DFT results

When the reaction C7H5O* + H2O → benzaldehyde + OH* at a full inhibitor layer of benzaldehyde (bound by benzaldehyde → C7H5O* + ½ H2; 2.0 per nm²) on bare (110) face of tungsten (in-plane cell area 1.48 nm²) is calculated with RPBE//r2SCAN+rVV10 (remark: r2SCAN+rVV10 missed its lab check on layers' densities and losses), the transition-state energy relative to the separated reactants is 0.74 eV, the reaction energy before product desorption, relative to the separated reactants is -0.52 eV, the net reaction energy with reactants and products at infinite separation is 1.33 eV, the ΔE, separated reactants → separated products, annealed surface is 1.04 eV and the byproduct desorption energy, E_des is 1.85 eV. We ran rev-vdW-DF2//r2SCAN+rVV10 on the reaction O-H* + SiMe3(NEt2) → O-SiMe3* + HNEt2 (SiMe3(NEt2) = (diethylamino)trimethylsilane) on amorphous SiO2 with 4.1 OH per nm² (1.45 nm² cell) (remark: r2SCAN+rVV10 missed its lab check on barriers; one patch of a glass that a learned potential made; the reference surface relaxed to a lower form; the slab has a lower form) and found that its transition-state energy relative to the separated reactants is -0.60 eV and its largest barrier from a minimum on the path itself is 0.68 eV. We ran optB88-vdW//r2SCAN+rVV10 on the reaction Ru(EtCp)2 → C14H17Ru* + H* (by C-H scission; Ru(EtCp)2 = bis(ethylcyclopentadienyl)ruthenium) at a full inhibitor layer of hexafluoroacetylacetone (enol) (bound by Hhfac → C5HO2F6* + ½ H2; 2.5 per nm²) on bare (0001) face of ruthenium (in-plane cell area 1.57 nm²) (remark: not checked against measurements; the inhibitors move aside, over an unknown barrier) and found that its transition-state energy relative to the separated reactants is 0.15 eV, its ΔE‡ (from the adsorbed state) is 1.07 eV, its change in transition-state energy on inhibition, inhibited minus uninhibited, most favourable site on each surface is 1.82 eV and its reaction energy before product desorption, relative to the separated reactants is -0.52 eV. We ran rev-vdW-DF2//r2SCAN+rVV10 on the reaction [C5H9O2]* + MoCl5 → Cl* + [C5H9O2]MoCl4 at a full inhibitor layer of pivalic acid (bound by tBuCOOH + NH2* → C5H9O2* + NH3; 3.4 per nm²), less one molecule per cell, on amorphous Si3N4 with 4.3 NH2 and 4.3 NH per nm² (1.16 nm² cell) (remark: not checked against measurements; its edge-sharing tetrahedra may be unusually reactive; one patch of a glass that a learned potential made; the slab has a lower form) and found that its transition-state energy relative to the separated reactants is 1.83 eV, its ΔE‡ (from the adsorbed state) is 2.80 eV, its reaction energy before product desorption, relative to the separated reactants is -0.43 eV and its net reaction energy with reactants and products at infinite separation is -0.09 eV. When the reaction [C4H10N]* + MoO2Cl2 → Cl* + [C4H10N]MoO2Cl* at a full inhibitor layer of butylamine (bound by BuNH2 → C4H10N* + ½ H2; 5.6 per nm²) on clean (100)-oriented TiN surface (in-plane cell area 1.78 nm²) is calculated with optB88-vdW//r2SCAN+rVV10 (remark: not checked against measurements; from a constrained structure, not a true saddle; the top may be a constrained point on the way into the layer), the transition-state energy relative to the separated reactants is -0.24 eV. When the reaction [C4H9S]* + MoCl5 → Cl* + [C4H9S]MoCl4 at a full inhibitor layer of butanethiol (bound by BuSH + OH* → C4H9S* + H2O; 3.3 per nm²) on amorphous HfO2 with 6.7 OH per nm² (1.19 nm² cell) is calculated with HSE06-D3(BJ)//r2SCAN+rVV10 (remark: not checked against measurements; an unconfirmed saddle; one patch of a glass that a learned potential made), the transition-state energy relative to the separated reactants is -1.31 eV and the ΔE‡ (from the adsorbed state) is 0.42 eV. We ran HSE06-D3(BJ)//r2SCAN+rVV10 on the reaction O-H* + HfCl4 → O-HfCl3* + HCl at a full inhibitor layer of bis(dimethylamino)dimethylsilane (bound by SiMe2(NMe2)2 + H* → SiC4H12N* + C2H7N; 1.8 per nm²) on non-crystalline Al2O3 with 7.2 surface OH groups per square nanometer (in-plane cell area 1.11 nm²) (remark: not checked against measurements; a lower path may exist; from a constrained structure, not a true saddle; one patch of a glass that a learned potential made; the slab has a lower form; the top may be a constrained point on the way into the layer) and found that its transition-state energy relative to the separated reactants is -0.48 eV and its change in transition-state energy on inhibition, inhibited minus uninhibited, most favourable site on each surface is 1.40 eV. When the reaction Ru(EtCp)2 → C14H17Ru* + H* (by C-H scission; Ru(EtCp)2 = bis(ethylcyclopentadienyl)ruthenium) at a full inhibitor layer of butylamine (bound by BuNH2 → C4H10N* + ½ H2; 6.1 per nm²), less one molecule per cell, on bare (111) face of copper (in-plane cell area 1.48 nm²) is calculated with r2SCAN+rVV10 (remark: not checked against measurements; an unconfirmed saddle), the transition-state energy relative to the separated reactants is 1.50 eV, the ΔE‡ (from the adsorbed state) is 2.23 eV and the change in transition-state energy on inhibition, inhibited minus uninhibited, most favourable site on each surface is 1.54 eV.